Relaxed structures from a DFT study of Fe on Al's site at the Sb core of the 30° Shockley partial in AlSb (F-43m)

They can include metastable forms and reference structures, such as a clean host or a free molecule. Learned potentials proposed many of the starting structures, and made any amorphous part.

The defect in the dipole's cell (Al287FeSb288, charge -3, net moment 4 μB), relaxed in r2SCAN:
576
Lattice="23.3494 -21.4254 1.0394 22.1577 21.4254 -0.9375 0 0 17.4789" pbc="T T T"
Sb 13.611 10.237 -0.394
Al 16.151 11.121 -0.259
Al 31.302 11.155 -0.327
Sb 18.732 6.677 -0.21
Sb 26.316 6.671 -0.176
Al 21.259 7.56 -0.174
Al 28.83 7.562 -0.235
Sb 21.234 10.234 -0.186
Sb 28.798 10.231 -0.238
Al 23.759 11.125 -0.18
Sb 16.181 13.805 -0.23
Al 18.721 14.692 -0.151
Al 26.284 14.696 -0.169
Al 18.796 4.002 -0.139
Al 26.388 3.999 -0.117
Sb 23.762 13.797 -0.138
Sb 18.784 17.368 -0.057
Sb 26.313 17.362 -0.081
Al 16.575 0.442 0.021
Al 24.017 0.432 0.032
Al 21.323 18.276 -0.027
Sb 14.128 -0.496 0.09
Al 14.136 -3.174 0.272
Al 29.269 -3.122 0.256
Sb 31.912 -7.567 0.428
Sb 34.463 -3.912 0.42
Al 11.694 -6.86 0.475
Al 34.444 -6.619 0.529
Sb 11.708 -4.24 0.484
Sb 9.142 -7.622 0.652
Al 6.661 -3.123 0.785
Al 37.024 -3.068 0.915
Sb 6.769 -0.48 1.113
Al 4.319 0.438 1.079
Sb 44.857 -0.468 1.176
Al 42.374 0.446 1.239
Sb 37.188 -0.406 1.372
Sb 4.641 3.11 1.358
Al 7.236 3.932 1.519
Sb 7.254 6.64 1.534
Al 37.579 4.08 1.621
Sb 37.623 6.741 1.657
Al 9.796 7.526 1.72
Sb 35.071 3.259 1.813
Al 32.589 7.623 1.806
Sb 32.575 10.278 1.831
Al 12.343 11.163 1.766
Sb 12.436 3.044 1.857
Sb 14.913 6.668 1.873
Sb 30.097 6.679 1.941
Sb 17.431 10.239 1.939
Sb 10.419 -0.649 2.034
Al 14.953 3.981 1.957
Al 30.159 4.005 2.007
Sb 22.534 6.673 2.018
Al 17.443 7.559 1.962
Al 25.053 7.563 2.009
Sb 25.022 10.234 2
Al 19.964 11.125 1.996
Al 27.541 11.13 1.956
Sb 19.979 13.802 2.036
Sb 27.539 13.796 1.995
Sb 32.737 -0.455 2.123
Sb 20.086 3.113 2.066
Sb 27.654 3.106 2.072
Al 22.602 3.999 2.08
Al 22.508 14.698 2.056
Sb 22.556 17.371 2.149
Al 25.083 18.285 2.126
Sb 17.784 -0.459 2.244
Sb 25.304 -0.462 2.222
Al 12.828 0.39 2.225
Al 20.269 0.442 2.222
Al 27.812 0.433 2.184
Sb 20.397 -18.299 2.404
Al 22.925 -17.4 2.376
Al 22.994 -6.693 2.45
Sb 22.932 -4.019 2.373
Al 17.887 -3.132 2.38
Al 25.452 -3.134 2.382
Sb 22.997 -14.72 2.451
Al 17.978 -13.807 2.508
Al 25.532 -13.836 2.471
Sb 25.552 -11.155 2.492
Sb 17.981 -11.138 2.531
Al 20.499 -10.252 2.485
Al 28.088 -10.276 2.55
Sb 20.474 -7.579 2.461
Sb 28.075 -7.593 2.509
Al 15.435 -6.712 2.525
Sb 15.396 -4.044 2.462
Sb 30.563 -4.016 2.484
Al 33.089 -3.08 2.536
Al 30.607 -6.696 2.588
Al 10.433 -3.258 2.617
Al 35.051 0.719 2.622
Sb 33.169 -11.193 2.698
Al 12.953 -10.315 2.65
Sb 12.951 -7.671 2.658
Sb 35.715 -7.561 2.745
Al 7.893 -6.712 2.857
Sb 7.899 -4.06 2.933
Al 38.264 -6.706 2.984
Sb 38.321 -4.025 3.076
Al 40.885 -3.148 3.178
Sb 3.031 -0.46 3.235
Fe 8.233 0.333 3.252
Al 0.559 0.45 3.3
Sb 41.135 -0.477 3.41
Al 38.644 0.397 3.512
Sb 8.539 2.967 3.671
Sb 38.8 3.098 3.756
Sb 11.09 6.607 3.925
Al 36.371 7.617 3.864
Al 11.058 3.891 3.982
Al 33.869 4.183 4.009
Sb 33.832 6.821 3.999
Al 13.61 7.549 4.033
Sb 13.618 10.248 3.975
Al 31.315 11.153 4.037
Al 28.836 7.574 4.131
Sb 28.804 10.242 4.129
Al 16.154 11.135 4.113
Sb 16.175 13.819 4.145
Sb 16.271 3.109 4.176
Sb 31.427 3.108 4.179
Al 18.792 3.999 4.232
Sb 18.732 6.676 4.161
Sb 26.323 6.673 4.192
Al 21.258 7.561 4.197
Sb 21.236 10.236 4.182
Al 23.761 11.13 4.189
Sb 23.77 13.802 4.228
Al 18.716 14.698 4.225
Al 26.292 14.708 4.193
Al 31.519 0.412 4.332
Sb 23.877 3.107 4.277
Al 26.386 3.999 4.251
Sb 18.771 17.374 4.327
Sb 26.338 17.376 4.276
Al 21.311 18.279 4.35
Sb 21.534 -0.455 4.419
Sb 29.02 -0.463 4.414
Al 16.485 0.438 4.395
Al 24.036 0.435 4.399
Al 21.658 -3.127 4.548
Sb 14.011 -0.474 4.475
Sb 24.168 -18.297 4.553
Al 19.146 -17.403 4.606
Al 26.723 -17.411 4.578
Al 21.739 -13.829 4.644
Sb 24.262 -7.586 4.645
Al 19.208 -6.69 4.647
Sb 19.15 -4.018 4.576
Sb 26.732 -4.029 4.591
Al 14.109 -3.146 4.63
Al 29.256 -3.126 4.634
Sb 19.217 -14.723 4.678
Sb 26.792 -14.726 4.656
Al 29.345 -13.862 4.743
Sb 21.755 -11.15 4.669
Sb 29.367 -11.167 4.747
Al 24.282 -10.264 4.672
Al 16.723 -10.25 4.727
Sb 16.699 -7.583 4.71
Al 26.791 -6.705 4.678
Sb 14.216 -11.155 4.828
Sb 31.917 -7.568 4.797
Al 11.672 -6.756 4.826
Sb 11.645 -4.111 4.82
Sb 34.481 -3.912 4.785
Al 31.905 -10.268 4.859
Al 34.45 -6.62 4.895
Sb 9.149 -7.615 5.012
Al 6.687 -3.081 5.158
Al 35.11 0.719 5.237
Al 37.064 -3.103 5.265
Sb 6.769 -0.421 5.355
Al 4.314 0.449 5.423
Sb 44.806 -0.464 5.578
Al 42.315 0.443 5.65
Sb 37.42 -0.476 5.724
Sb 4.643 3.12 5.712
Al 7.249 3.938 5.799
Sb 7.259 6.641 5.894
Al 37.606 4.082 5.961
Sb 37.632 6.742 6.027
Sb 35.115 3.235 6.137
Al 9.803 7.522 6.075
Al 12.343 11.163 6.135
Sb 10.25 -0.598 6.161
Sb 12.436 3.038 6.215
Sb 14.912 6.667 6.241
Al 32.584 7.642 6.21
Sb 32.571 10.296 6.216
Al 14.945 3.979 6.33
Al 30.149 4.014 6.345
Sb 30.093 6.689 6.311
Al 17.441 7.558 6.331
Sb 17.433 10.239 6.306
Al 27.542 11.134 6.324
Sb 20.083 3.113 6.437
Sb 27.647 3.109 6.442
Sb 22.535 6.673 6.388
Al 25.054 7.563 6.376
Sb 25.024 10.236 6.368
Al 19.966 11.124 6.365
Sb 19.985 13.8 6.403
Sb 27.539 13.801 6.361
Al 22.515 14.698 6.421
Sb 32.957 -0.394 6.476
Al 22.6 3.998 6.452
Sb 22.569 17.371 6.511
Al 25.098 18.286 6.481
Sb 17.753 -0.452 6.601
Sb 25.273 -0.465 6.612
Al 12.637 0.366 6.619
Al 20.248 0.442 6.584
Al 27.77 0.435 6.584
Al 22.914 -17.4 6.746
Sb 22.926 -4.02 6.75
Al 17.867 -3.124 6.748
Sb 20.383 -18.301 6.779
Sb 22.994 -14.72 6.822
Al 25.53 -13.832 6.838
Sb 20.471 -7.577 6.838
Al 22.99 -6.694 6.823
Sb 15.371 -4.024 6.825
Sb 30.59 -3.994 6.848
Al 25.444 -3.135 6.756
Al 17.984 -13.802 6.877
Sb 17.982 -11.133 6.905
Sb 25.554 -11.15 6.86
Al 28.092 -10.268 6.916
Al 20.5 -10.25 6.859
Sb 28.086 -7.584 6.876
Al 15.423 -6.691 6.893
Al 33.121 -3.045 6.893
Al 12.941 -10.272 7.018
Sb 12.926 -7.618 7.009
Al 30.62 -6.68 6.955
Al 10.388 -3.099 6.986
Sb 33.17 -11.197 7.067
Sb 35.711 -7.561 7.119
Al 7.892 -6.706 7.214
Sb 7.904 -4.054 7.294
Al 38.258 -6.702 7.367
Sb 38.303 -4.019 7.475
Al 40.865 -3.138 7.562
Sb 3.051 -0.459 7.588
Al 8.208 0.337 7.578
Al 0.583 0.453 7.66
Sb 41.047 -0.461 7.834
Al 38.546 0.471 7.971
Sb 8.506 3.02 8.013
Sb 38.784 3.146 8.141
Al 36.368 7.62 8.23
Al 11.073 3.877 8.334
Sb 11.077 6.595 8.294
Sb 13.614 10.241 8.344
Al 33.868 4.062 8.351
Sb 33.857 6.732 8.356
Al 13.604 7.54 8.4
Al 31.304 11.177 8.407
Sb 16.267 3.108 8.546
Sb 31.392 3.135 8.537
Sb 18.731 6.677 8.53
Al 28.831 7.571 8.503
Sb 28.802 10.242 8.499
Al 16.154 11.124 8.481
Sb 16.184 13.808 8.511
Al 31.605 0.472 8.618
Sb 23.875 3.106 8.649
Al 18.786 3.999 8.602
Al 26.386 4.002 8.623
Sb 26.317 6.675 8.563
Al 21.258 7.561 8.566
Sb 21.237 10.237 8.553
Al 23.762 11.13 8.558
Sb 23.771 13.804 8.598
Al 18.724 14.694 8.59
Al 26.293 14.709 8.56
Sb 26.333 17.379 8.646
Sb 29.099 -0.454 8.747
Sb 18.789 17.37 8.685
Al 21.331 18.277 8.714
Sb 13.969 -0.462 8.832
Sb 21.495 -0.455 8.797
Al 16.451 0.434 8.759
Al 24.001 0.433 8.78
Sb 24.174 -18.294 8.916
Al 26.726 -17.402 8.929
Sb 19.13 -4.014 8.947
Al 21.641 -3.127 8.919
Al 19.147 -17.398 8.984
Sb 19.219 -14.719 9.05
Sb 26.793 -14.72 9.022
Al 21.741 -13.828 9.015
Sb 21.761 -11.15 9.038
Al 24.287 -10.263 9.042
Sb 24.27 -7.585 9.013
Al 19.194 -6.686 9.018
Al 26.798 -6.7 9.044
Sb 26.744 -4.022 8.957
Al 14.087 -3.129 9.002
Al 29.27 -3.122 8.996
Al 29.345 -13.858 9.099
Sb 29.367 -11.165 9.112
Al 16.712 -10.246 9.096
Sb 16.681 -7.577 9.08
Sb 14.197 -11.138 9.195
Al 31.905 -10.269 9.225
Sb 31.914 -7.569 9.167
Al 11.659 -6.71 9.19
Sb 11.613 -4.064 9.171
Sb 34.464 -3.913 9.16
Al 34.445 -6.62 9.268
Sb 9.143 -7.597 9.377
Al 6.692 -3.118 9.518
Al 37.024 -3.069 9.656
Sb 6.794 -0.445 9.741
Al 4.322 0.452 9.775
Sb 44.862 -0.468 9.942
Al 42.378 0.444 9.995
Sb 37.188 -0.408 10.114
Sb 4.626 3.124 10.076
Al 7.216 3.957 10.167
Sb 7.252 6.655 10.257
Al 37.581 4.079 10.361
Sb 37.625 6.74 10.395
Al 9.801 7.523 10.444
Al 32.591 7.635 10.543
Al 12.345 11.16 10.504
Sb 12.431 3.042 10.586
Sb 35.072 3.259 10.552
Sb 14.909 6.668 10.611
Sb 32.572 10.293 10.565
Sb 10.274 -0.591 10.681
Al 14.943 3.981 10.697
Al 30.16 4.01 10.745
Sb 30.099 6.686 10.679
Al 17.44 7.558 10.701
Al 25.049 7.561 10.749
Sb 17.432 10.24 10.678
Sb 25.021 10.233 10.739
Al 19.965 11.127 10.735
Al 27.539 11.131 10.693
Sb 27.534 13.797 10.73
Sb 20.074 3.11 10.807
Sb 27.656 3.109 10.81
Al 22.594 3.995 10.822
Sb 22.53 6.67 10.759
Sb 19.985 13.805 10.776
Al 22.517 14.701 10.793
Sb 32.739 -0.456 10.861
Al 27.814 0.436 10.921
Sb 22.573 17.376 10.888
Al 25.107 18.286 10.859
Sb 25.307 -0.462 10.957
Sb 17.695 -0.449 10.988
Al 12.656 0.378 11.011
Al 20.206 0.437 10.964
Sb 20.4 -18.301 11.145
Al 22.927 -17.4 11.113
Sb 22.931 -4.02 11.11
Al 17.849 -3.12 11.123
Al 25.451 -3.134 11.12
Sb 22.999 -14.721 11.192
Al 17.98 -13.806 11.247
Al 25.532 -13.835 11.208
Sb 25.553 -11.154 11.232
Al 20.5 -10.252 11.224
Sb 20.475 -7.579 11.198
Sb 28.077 -7.593 11.246
Al 22.994 -6.694 11.188
Sb 15.348 -4.015 11.2
Sb 30.565 -4.017 11.223
Sb 17.983 -11.136 11.267
Al 28.089 -10.275 11.284
Al 15.409 -6.683 11.267
Al 30.609 -6.696 11.327
Al 33.09 -3.08 11.275
Sb 33.17 -11.196 11.436
Al 12.93 -10.239 11.388
Sb 12.898 -7.572 11.39
Al 10.379 -3.107 11.371
Al 35.051 0.72 11.361
Sb 35.716 -7.563 11.486
Al 7.888 -6.721 11.586
Al 38.265 -6.707 11.725
Sb 7.904 -4.072 11.664
Sb 38.322 -4.027 11.816
Al 40.887 -3.15 11.919
Al 8.205 0.401 11.932
Sb 3.104 -0.457 11.979
Al 0.609 0.445 12.05
Sb 41.133 -0.479 12.158
Al 38.642 0.395 12.256
Sb 8.485 3.066 12.378
Sb 38.803 3.096 12.495
Al 36.367 7.628 12.59
Al 11.064 3.886 12.696
Al 33.87 4.186 12.746
Sb 11.074 6.601 12.668
Sb 33.831 6.825 12.734
Sb 13.613 10.239 12.716
Al 13.604 7.538 12.772
Al 31.316 11.152 12.775
Sb 16.254 3.101 12.918
Sb 31.427 3.11 12.916
Sb 18.725 6.669 12.901
Sb 26.323 6.672 12.93
Al 21.253 7.556 12.937
Al 28.836 7.575 12.869
Sb 21.234 10.233 12.922
Sb 28.803 10.244 12.868
Al 16.151 11.129 12.852
Al 23.76 11.128 12.928
Sb 16.176 13.815 12.884
Al 26.297 14.703 12.935
Sb 23.877 3.105 13.014
Al 18.781 3.991 12.975
Al 26.386 3.999 12.989
Sb 23.772 13.802 12.968
Al 18.718 14.696 12.964
Sb 26.341 17.375 13.024
Sb 21.528 -0.457 13.136
Sb 29.023 -0.463 13.15
Al 24.032 0.433 13.127
Al 31.52 0.413 13.069
Sb 18.777 17.372 13.066
Al 21.319 18.278 13.087
Al 16.4 0.43 13.169
Sb 24.175 -18.298 13.291
Al 19.149 -17.405 13.346
Al 26.725 -17.408 13.309
Sb 19.142 -4.019 13.302
Sb 26.734 -4.031 13.328
Al 21.651 -3.129 13.281
Sb 13.889 -0.473 13.269
Sb 19.22 -14.725 13.415
Sb 26.793 -14.725 13.396
Al 21.742 -13.831 13.383
Sb 21.758 -11.152 13.407
Al 24.284 -10.266 13.412
Sb 16.693 -7.581 13.434
Sb 24.265 -7.589 13.383
Al 19.204 -6.69 13.379
Al 26.793 -6.707 13.416
Al 14.083 -3.138 13.396
Al 29.257 -3.126 13.372
Al 29.341 -13.854 13.471
Sb 29.366 -11.162 13.483
Sb 14.209 -11.14 13.54
Al 16.721 -10.248 13.458
Sb 31.918 -7.569 13.536
Sb 34.48 -3.913 13.524
Al 31.906 -10.269 13.597
Al 11.635 -6.676 13.594
Al 34.45 -6.621 13.635
Sb 11.579 -4.002 13.595
Sb 9.14 -7.615 13.75
Al 6.713 -3.15 13.895
Al 37.062 -3.104 14.004
Al 35.106 0.721 13.975
Sb 6.909 -0.476 14.106
Al 4.413 0.44 14.167
Sb 44.827 -0.464 14.314
Al 42.33 0.443 14.388
Sb 37.413 -0.477 14.464
Sb 4.639 3.119 14.453
Al 7.211 3.981 14.554
Sb 7.251 6.671 14.632
Al 37.605 4.082 14.693
Sb 37.632 6.742 14.75
Al 9.801 7.527 14.822
Sb 35.114 3.237 14.875
Al 32.584 7.638 14.949
Al 12.343 11.162 14.876
Sb 12.393 3.03 14.968
Sb 14.897 6.65 14.986
Sb 30.092 6.687 15.049
Sb 17.427 10.23 15.045
Sb 32.57 10.291 14.954
Al 14.932 3.958 15.072
Al 30.15 4.012 15.082
Sb 22.533 6.67 15.126
Al 17.432 7.547 15.071
Al 25.052 7.558 15.115
Sb 25.019 10.229 15.108
Al 19.962 11.119 15.104
Al 27.538 11.12 15.066
Sb 19.984 13.796 15.142
Sb 27.527 13.785 15.109
Sb 32.955 -0.394 15.215
Sb 20.086 3.11 15.174
Sb 27.647 3.107 15.18
Al 22.602 3.996 15.19
Al 22.514 14.695 15.162
Al 25.1 18.283 15.23
Sb 17.778 -0.462 15.311
Sb 25.276 -0.467 15.34
Al 20.267 0.44 15.306
Al 27.772 0.434 15.318
Sb 22.569 17.37 15.252
Sb 20.39 -18.301 15.519
Al 22.924 -17.403 15.489
Sb 22.928 -4.022 15.48
Al 17.877 -3.133 15.482
Al 25.446 -3.137 15.491
Al 12.651 0.392 15.503
Sb 22.997 -14.723 15.562
Al 17.984 -13.804 15.611
Al 25.532 -13.835 15.582
Sb 25.556 -11.153 15.602
Sb 17.983 -11.136 15.635
Al 20.501 -10.252 15.593
Sb 20.473 -7.58 15.567
Sb 28.086 -7.586 15.616
Al 15.43 -6.711 15.628
Al 22.992 -6.695 15.558
Sb 15.383 -4.045 15.555
Sb 30.589 -3.995 15.587
Al 33.12 -3.045 15.632
Al 12.942 -10.288 15.738
Al 28.093 -10.272 15.658
Sb 12.93 -7.635 15.719
Al 30.62 -6.681 15.694
Sb 33.169 -11.194 15.808
Sb 35.711 -7.562 15.858
Al 10.391 -3.27 15.903
Al 7.885 -6.754 15.963
Al 38.258 -6.703 16.105
Sb 7.876 -4.106 16.063
Sb 38.303 -4.02 16.212
Al 40.864 -3.138 16.298
Sb 3.105 -0.462 16.322
Al 0.62 0.448 16.387
Al 7.986 0.418 16.418
Sb 10.393 -0.676 16.565
Sb 41.043 -0.459 16.562
Al 38.543 0.475 16.705
Sb 8.459 3.07 16.764
Sb 38.783 3.15 16.877
Sb 11.066 6.597 17.044
Al 36.371 7.604 16.958
Al 11.055 3.881 17.097
Al 33.866 4.058 17.09
Sb 33.856 6.727 17.094
Al 13.598 7.535 17.145
Sb 16.277 3.104 17.285
Sb 31.39 3.133 17.276
Al 31.601 0.47 17.358
Sb 23.878 3.104 17.387
Sb 21.517 -0.458 17.52
Sb 29.095 -0.454 17.486
Sb 24.183 -18.298 17.66
Al 19.147 -17.396 17.721
Al 26.737 -17.414 17.695
Sb 19.147 -4.023 17.676
Sb 26.742 -4.023 17.695
Al 21.654 -3.13 17.653
Sb 19.216 -14.717 17.787
Sb 26.796 -14.729 17.765
Al 21.74 -13.828 17.754
Sb 21.759 -11.149 17.776
Al 16.717 -10.261 17.83
Al 24.285 -10.262 17.781
Sb 16.694 -7.593 17.81
Sb 24.268 -7.584 17.751
Al 19.204 -6.695 17.751
Al 26.797 -6.701 17.784
Al 29.345 -13.861 17.859
Sb 14.205 -11.161 17.913
Sb 29.366 -11.167 17.857
Al 31.903 -10.268 17.968
